Computed values

dissociation of adsorbed CH3CH2I into adsorbed CH2CH2I and H on Cl-precovered Ir(111) (7.8 Cl atoms per nm²), slab cell with a surface area of 1.03 nm² / optB88-vdW//rev-vdW-DF2 (remark: not checked against measurements; the search may have missed a lower arrangement of the layer) / reaction energy for separately adsorbed reactants and products 1.03 eV
Ge(111), with one H on each top Ge atom, etch step (*Ge)GeCl3 → *GeCl + GeCl2(g) (GeCl2 leaving), 1.25 nm² cell / r2SCAN+rVV10 (remark: this method missed its lab check on barriers) / reaction barrier 1.14 eV / reverse barrier height measured from the adsorbed product state 0.54 eV / overall Ea (max. rise from any state to a later one, incl. desorption) 1.14 eV